formula	symmetry	case	functional	result
Cs₂Pd	Fm3̄m, no. 225	-	DFT-PBEsol	G 4 GPa; Young's modulus (Y) 11 GPa
Zn(NH₂)F	Pna2₁, no. 33	-	r2SCAN, of the electrons alone, at long wavelengths	birefringence 0.118; index of refraction (n) 1.629
Ba8Mn4O13	C2	-	r2SCAN+U	V/N 17 Å^3/atom
InSi2P	P21	(10-1) surface	r2SCAN+rVV10	specific surface energy 1.1 J m-2
Hf(TeO₃)₂	P2₁/c, no. 14	-	r2SCAN+rVV10	r2SCAN-BTE phonon thermal conductivity at 300 K, maximised over all directions 1.99 W/(m·K)
Au₂Cd₃	Cmcm, no. 63	-	DFT-r2SCAN	D_calc 12.70 g/cm3; energy relative to competing phases 34 meV per atom; cohesive energy (E_coh) 2.19 eV/atom; density of states at the Fermi level 0.26 per eV per atom
BeScAlSnO₆	Pna2₁, no. 33	-	DFT-r2SCAN	G 80.2 GPa; Young's modulus (Y) 208 GPa
Ir2Pt3P10	P21/c	-	DFT-r2SCAN	lattice thermal conductivity along the a axis at 300 K from the Boltzmann transport equation with r2SCAN 35.87 W/(m·K); phonon thermal conductivity along b at 300 K from r²SCAN Boltzmann transport calculations 50.23 W/(m·K); c-axis κ_lat at 300 K from first-principles Boltzmann transport (r²SCAN) 47.49 W/(m·K); mean free path above which phonons carry half of the heat at 300 K (Boltzmann transport, r²SCAN) 250.9 nm; lattice contribution to the thermal conductivity at 300 K (directional average, single isotope per element, r2SCAN + BTE) 45.12 W/(m·K); four-phonon scattering fraction for heat-carrying modes at 300 K from the Boltzmann transport equation with r2SCAN 1.9 %